DFT results

Calculations on ordered ScTe0.5S0.5 (space group R3m) (+2% biaxial strain in the (11-20) plane, other dimensions held) with PBEsol yield a lowest optical-branch frequency at the BZ center (negative for an imaginary mode) of 134.0 cm⁻¹.